Computed values

Q: What does PBEsol on HSE06 geometries give for Mo_Si in diamond cubic silicon [No. 227] (charge state -1, S = 1/2, approximately D2d symmetry)?
A: The spin population summed over all Mo atoms is 0.84 electrons and the spin population summed over all Si atoms is 0.16 electrons.